| crystal | symmetry | method | formation energy [eV atom⁻¹] |
|---|---|---|---|
| MgHgZnS3 | #156 | PET-OMAD-S+D3(BJ) (machine-learned potential) | -0.84 |
| Ba2OPo | #129 | HSE | -2.25 |